Computed values

HSE gives orthorhombic In5NP3As (010) (Imm2) (8.2 Å thick layer) a theoretical smallest direct gap of 0.982 eV. PBE+D3(BJ) gives a sheet of BaSnF4 (P4/nmm) (1 layer) a cleavage energy of 0.28 J/m². GGA-PBEsol predicts that orthorhombic ordered In0.8Ga0.2P (100) (Imm2) (6.1 Å thick layer) has an electron affinity of 4.72 eV. GGA-PBEsol gives orthorhombic CoMoTi (010) (Ima2) (5.8 Å thick layer) a work function of 3.72 eV. GGA-PBE gives thortveitite-type YDS (110) (5.4 Å thick layer) an electron affinity of 2.47 eV. GGA-PBEsol gives V_Te⁰ in trigonal PtSeTe (P3m1) (calculated in a cell of 27 atoms) (remark: doubtful) a density of states within about 0.4 eV of the Fermi level of 0.358 states/eV per atom. RPBE predicts that a freestanding sheet of Si3H has an ionization potential of 4.61 eV. GGA-PBEsol gives tetragonal ordered AlAs0.4Sb0.6 (100) (I-4m2) (8.5 Å thick layer) a surface energy of 0.66 J/m². GGA-PBEsol predicts that trigonal AlBN2 (P3m1) has a volume of 8.2 Å³ per atom. LDA gives a (0001)-oriented film of lanthanum metal (La) (slab thickness of about 9 Å) a theoretical band gap of 0.00 eV. LDA gives tetragonal Li4SO (P4/mmm) a mean electronic relative permittivity of 3.627, a long-wavelength refractive index (mean over directions) of 1.905 and a birefringence (extraordinary less ordinary index) of 0.010. EAM (force field) gives tetragonal Cu2AgNi (P4mm) (remark: doubtful: it relaxed to a cell whose proportions differ from the given one's by over 8%) a lowest optical phonon at the zone centre (negative if imaginary) of 91.16 cm⁻¹.